When triclinic Ni15O28 (nickel oxide) (#2) is calculated with r2SCAN+U, the volume per atom is 10 Å3/atom.